| Formula | Space group | Case | Functional | Remark | Result | experiment |
|---|---|---|---|---|---|---|
| LaCuOS | P4/nmm | - | r2SCAN meta-GGA | - | lowest zone-centre optic mode frequency (negative when imaginary) 62.60 cm⁻¹ | - |
| CuAlBr4 | I-4 | - | DFT (PBEsol) | - | elastic modulus C33 21.72 GPa; elastic modulus C44 11.67 GPa; Poisson's ratio (Voigt–Reuss–Hill average) 0.192; speed of sound (longitudinal, polycrystalline) 2.167 km/s; polycrystalline shear wave velocity 1.338 km/s; Debye characteristic temperature from elastic data 143.6 K | - |
| NbV₂Al₃ | C2/m | - | SCAN+rVV10 | - | calculated E_gap 0.00 eV | - |
| Mg₃Au₄Al | P4/mmm | - | HSE06 hybrid DFT | doubtful: it includes the strain energy of another functional's geometry | formation energy per atom -0.53 eV per atom | - |
| NaZnSO₄F | C2/c | - | r2SCAN meta-GGA | without LO-TO splitting | highest optical phonon frequency at Γ 1144 cm⁻¹ | - |
| NbHf3C4 | Pmmm | - | MACE-MPA-0 (machine-learned potential) | - | lowest zone-centre optic mode frequency (negative when imaginary) 129.1 cm⁻¹ | - |
| D03 Mn₃Si | - | -3.6% [001] uniaxial strain, lateral dimensions fixed | DFT (PBEsol) | - | electronic density of states near the Fermi level (within about 0.2 eV) 1.094 states/eV per atom; Fermi-surface average of v_F 1.751 10⁵ m/s; electron spin polarization in an energy window around E_F 59.47 %; maximum spin magnetic moment on a single atom 1.973 μB; strain energy 15.36 meV/atom; applied uniaxial stress (σ > 0 for tension) -12.68 GPa | unstrained Mn3Si (Heusler type, Fm-3m): ordered moment 2 μB (for Mn, Mn I site, approximate) |
| VSnO2 | R-3m | - | LDA+U | - | calculated E_gap 0.00 eV | - |
| Fe₃InAl₂ | P4/mmm | - | DFT (PBEsol) | - | theoretical density 7.141 g/cm³; avg. NN distance r_NN 2.527 Å; a-axis lattice constant 2.837 Å; lattice parameter c 9.714 Å; In-site bond length averaged over the 8 nearest neighbours 2.775 Å | - |
| FeCuP | P4/nmm | - | DFT (PBEsol) | - | V/N 11.7 Å^3/atom | - |
| ordered Si₀.₅Ge₀.₅ | Fmmm | (001) biaxial strain, ε = -0.5% | GFN1-xTB (tight binding) | - | strain energy 0.438 meV/atom; average in-plane stress (tensile positive) -0.580 GPa | - |
| LiSr₂AgSb₂ | P6̄m2 | - | HSE06 hybrid DFT | - | electron effective mass 0.30 m_0 | - |
| KInO2 | P63/mmc | - | r2SCAN meta-GGA | - | formation energy per atom -1.84 eV per atom | - |
| ordered MgS₀.₂Te₀.₈ | I4̄ | - | SG4 | - | lowest zone-centre optic mode frequency (negative when imaginary) 55.98 cm⁻¹; mean electronic dielectric constant ε_∞ 5.521; directionally averaged long-wavelength refractive index 2.350; double refraction (n_e − n_o) -0.005 | - |
| TeP2O6F2 | P-3 | - | r2SCAN+D3(BJ) | - | V/N 14.2 Å^3/atom | - |
| MgScB₄ | Pmmm | 1/1 superlattice | DFT-LDA | - | V/N 9.3 Å^3/atom | - |